[RPBE on rescaled r2SCAN geometries] Cu₃Al (Pmmn), suspended 0.49 nm diameter [010]-oriented nanowire, 8-atom periodic unit of composition Al₂Cu₆, a shorter than b (remark: not checked against measurements; run without spin, though it may be magnetic): energy per atom relative to the bulk crystal at 0 K = 0.858 eV/atom, surface excess energy based on nominal area at 0 K = 1.33 J/m^2
[DFT (r2SCAN)] Ni₂Si (Pnma), substrate-free layer, 1.23 nm thick, parallel to the (100) plane, 30 atomic planes thick, nickel outermost on each side, initially 0.63 Å from the nickel plane beneath (remark: not checked against measurements): energy per atom relative to the bulk crystal at 0 K = 0.212 eV/atom, surface excess energy based on nominal area at 0 K = 1.97 J/m^2
[PBEsol on rescaled r2SCAN geometries] PtSi (Pnma), substrate-free layer, 1.45 nm thick, parallel to the (010) plane, 8-layer slab (remark: not checked against measurements): energy per atom relative to the bulk crystal at 0 K = 0.219 eV/atom, surface excess energy based on nominal area at 0 K = 1.69 J/m^2
[RPBE on rescaled PBEsol geometries] Co (P63/mmc), free-standing 2.98 nm thick (10-10) film, 28 atomic layers, both faces Co-terminated and cut 0.71 Å above the next layer (remark: not checked against measurements): energy per atom relative to the bulk crystal at 0 K = 0.091 eV/atom, surface excess energy based on nominal area at 0 K = 2.00 J/m^2
[DFT (r2SCAN)] TaN (Fm-3m), substrate-free layer, 1.1 nm thick, parallel to the (100) plane, 5-layer slab (remark: not checked against measurements): energy per atom relative to the bulk crystal at 0 K = 0.132 eV/atom, surface excess energy based on nominal area at 0 K = 1.10 J/m^2
[PBEsol on rescaled r2SCAN geometries] AuAl₂ (Fm-3m), suspended 0.96 nm diameter [100]-oriented nanowire, wire stoichiometry Al₁₆Au₈, 24 atoms in the 1D unit cell (remark: not checked against measurements): energy per atom relative to the bulk crystal at 0 K = 0.707 eV/atom, surface excess energy based on nominal area at 0 K = 1.51 J/m^2
[PBEsol on rescaled r2SCAN geometries] Ta₂Si (I4/mcm), suspended 0.63 nm diameter [100]-oriented nanowire, wire stoichiometry Ta₈Si₄, 12 atoms in the 1D unit cell (remark: not checked against measurements): energy per atom relative to the bulk crystal at 0 K = 1.893 eV/atom, surface excess energy based on nominal area at 0 K = 3.01 J/m^2
[PBEsol on rescaled r2SCAN geometries] VSi₂ (P6₂22), suspended 1.17 nm diameter [2-1-10]-oriented nanowire, wire stoichiometry V₁₃Si₂₆, 39 atoms in the 1D unit cell (remark: not checked against measurements; partly reconstructed from the ideal cut): energy per atom relative to the bulk crystal at 0 K = 0.662 eV/atom, surface excess energy based on nominal area at 0 K = 2.49 J/m^2
[PBEsol on rescaled r2SCAN geometries] OsAl (Pm-3m), free-standing 0.64 nm thick (110) film, 3 atomic layers (remark: not checked against measurements): energy per atom relative to the bulk crystal at 0 K = 0.710 eV/atom, surface excess energy based on nominal area at 0 K = 2.69 J/m^2
[PBEsol on rescaled r2SCAN geometries] HfN (Fm-3m), free-standing 0.43 nm diameter [110] nanowire, 4 atoms per repeat, as Hf2N2 (remark: not checked against measurements): energy per atom relative to the bulk crystal at 0 K = 1.838 eV/atom, surface excess energy based on nominal area at 0 K = 2.78 J/m^2
[DFT (r2SCAN)] NiAl (Pm-3m), free-standing 2.33 nm diameter [100] nanowire, 104 atoms per repeat, as Al52Ni52 (remark: not checked against measurements): energy per atom relative to the bulk crystal at 0 K = 0.283 eV/atom, surface excess energy based on nominal area at 0 K = 2.25 J/m^2
[DFT (r2SCAN)] Re (P63/mmc), free-standing 0.42 nm thick (10-11) film, 4 atomic layers, both faces Re-terminated and cut 0.35 Å above the next layer (remark: not checked against measurements): energy per atom relative to the bulk crystal at 0 K = 1.516 eV/atom, surface excess energy based on nominal area at 0 K = 3.48 J/m^2
[PBEsol on rescaled r2SCAN geometries] ScAl (Pm-3m), suspended 1.36 nm diameter [110]-oriented nanowire, wire stoichiometry Al₁₈Sc₁₈, 36 atoms in the 1D unit cell (remark: not checked against measurements): energy per atom relative to the bulk crystal at 0 K = 0.588 eV/atom, surface excess energy based on nominal area at 0 K = 1.69 J/m^2
[RPBE on rescaled r2SCAN geometries] Os₂Al₃ (I4/mmm), substrate-free layer, 0.44 nm thick, parallel to the (110) plane, 2-layer slab (remark: not checked against measurements): energy per atom relative to the bulk crystal at 0 K = 0.771 eV/atom, surface excess energy based on nominal area at 0 K = 1.94 J/m^2
[RPBE on rescaled r2SCAN geometries] Ta₂N (P-3m1), suspended 1.08 nm diameter [2-1-10]-oriented nanowire, wire stoichiometry Ta₁₄N₇, 21 atoms in the 1D unit cell (remark: not checked against measurements): energy per atom relative to the bulk crystal at 0 K = 0.810 eV/atom, surface excess energy based on nominal area at 0 K = 2.57 J/m^2
[RPBE on rescaled PBEsol geometries] Ni (Fm-3m), substrate-free layer, 2.94 nm thick, parallel to the (100) plane, 17-layer slab (remark: not checked against measurements): energy per atom relative to the bulk crystal at 0 K = 0.091 eV/atom, surface excess energy based on nominal area at 0 K = 1.96 J/m^2
[PBEsol on rescaled r2SCAN geometries] Nb₃Al (Pm-3n), suspended 0.63 nm diameter [111]-oriented nanowire, wire stoichiometry Al₄Nb₁₂, 16 atoms in the 1D unit cell (remark: not checked against measurements; partly reconstructed from the ideal cut): energy per atom relative to the bulk crystal at 0 K = 1.738 eV/atom, surface excess energy based on nominal area at 0 K = 2.53 J/m^2
[RPBE on rescaled r2SCAN geometries] RuAl (Pm-3m), substrate-free layer, 4.01 nm thick, parallel to the (110) plane, 19-layer slab (remark: not checked against measurements): energy per atom relative to the bulk crystal at 0 K = 0.088 eV/atom, surface excess energy based on nominal area at 0 K = 2.07 J/m^2
[DFT (r2SCAN)] TiN (Fm-3m), suspended 1.84 nm diameter [110]-oriented nanowire, wire stoichiometry Ti₄₂N₄₂, 84 atoms in the 1D unit cell (remark: not checked against measurements; magnetic here, unlike the bulk, perhaps spuriously): energy per atom relative to the bulk crystal at 0 K = 0.351 eV/atom, surface excess energy based on nominal area at 0 K = 2.72 J/m^2
[DFT (r2SCAN)] Ti (P63/mmc), free-standing 0.67 nm thick (10-11) film, 6 atomic layers, both faces Ti-terminated and cut 0.37 Å above the next layer (remark: not checked against measurements; magnetic here, unlike the bulk, perhaps spuriously): energy per atom relative to the bulk crystal at 0 K = 0.644 eV/atom, surface excess energy based on nominal area at 0 K = 1.99 J/m^2
[RPBE on rescaled r2SCAN geometries] PtAl₂ (Fm-3m), substrate-free layer, 1.08 nm thick, parallel to the (100) plane, 7 atomic planes, top and bottom surfaces terminated by aluminum (remark: not checked against measurements): energy per atom relative to the bulk crystal at 0 K (excess atoms referenced to Al metal) = 0.252 eV/atom, surface energy per nominal area at 0 K (excess atoms referenced to Al metal) = 1.24 J/m^2
[RPBE on rescaled r2SCAN geometries] Al₃Hf (I4/mmm), substrate-free layer, 0.45 nm thick, parallel to the (101) plane, D022, 5 layers thick, both faces Al-terminated, termination plane 0.90 Å over the next Al layer (remark: not checked against measurements): energy per atom relative to the bulk crystal at 0 K (excess atoms referenced to Al metal) = 0.687 eV/atom, surface energy per nominal area at 0 K (excess atoms referenced to Al metal) = 1.41 J/m^2
[RPBE on rescaled r2SCAN geometries] Os (P6₃/mmc), substrate-free layer, 3.01 nm thick, parallel to the (11-20) plane, 22-layer slab (remark: not checked against measurements): energy per atom relative to the bulk crystal at 0 K = 0.228 eV/atom, surface excess energy based on nominal area at 0 K = 3.86 J/m^2
[RPBE on rescaled r2SCAN geometries] NbSi₂ (P6₂22), suspended 0.58 nm diameter [10-10]-oriented nanowire, wire stoichiometry Nb₅Si₁₀, 15 atoms in the 1D unit cell (remark: not checked against measurements; partly reconstructed from the ideal cut): energy per atom relative to the bulk crystal at 0 K = 1.148 eV/atom, surface excess energy based on nominal area at 0 K = 1.79 J/m^2